First-principles data

* additional O atom in a-VN, begun with parallel moments, in one cell, at the most stable site, with nearby atoms V 1.94, V 1.99, V 2.07, V 2.29 Å away: DFT-PBEsol (remark: the magnetic state may change with the impurity at a site; a most stable site has a host atom moved to another place, and a lower one may have been missed; a learned potential made the glass) ΔM_tot upon adding one O atom -0.15 μ_B